compound; symmetry; case; method; result
Cs2TaBr6; Fm-3m; -; r2SCAN meta-GGA; "density of states within about 0.2 eV of the Fermi level 1.165 states/eV per atom; shear modulus (Hill average) 6.54 GPa; Young's modulus (Hill average) 16.59 GPa; elastic constant C11 17.95 GPa; elastic constant C12 8.90 GPa; elastic constant C44 8.37 GPa"
Fe6GaMg; P4/mmm; -; r2SCAN meta-GGA; "density of states within about 0.2 eV of the Fermi level 0.493 states/eV per atom; spin polarisation near the Fermi level -58.01 %; shear modulus (Hill average) 48.38 GPa; Young's modulus (Hill average) 130.9 GPa; elastic constant C11 159.9 GPa; elastic constant C12 143.5 GPa"
NbSnS2Se2; C2/m; +4.5% [010]/[001] shear strain; r2SCAN+D3(BJ); "density of states within about 0.2 eV of the Fermi level 0.421 states/eV per atom; energy relative to the unstrained cell 6.426 meV/atom; shear stress 1.941 GPa"
Pt4SiGe3; Pm; -1% biaxial strain in the (100) plane; DFT (PBEsol); "density of states within about 0.2 eV of the Fermi level 0.237 states/eV per atom; energy relative to the unstrained cell 2.334 meV/atom; mean in-plane stress, positive in tension -2.280 GPa"